Calculated properties

- clean Ge(100)-p(2×2) with buckled dimers, surface Ge atom (bonded to 3 Ge, and to C of the adsorbate; 0.5 Å below the adsorbate-free surface's top heavy atom) beside intact adsorbed RuCp2, adsorbed at a surface density of 0.78 × 10¹⁴ per cm²: r²SCAN+rVV10 (remark: partly dissociated, with a bond stretched by over 18%) internuclear distance of the germanium-germanium bond 2.44 Å, interatomic distance of the Ge-C bond (substrate to adsorbate) 1.97 Å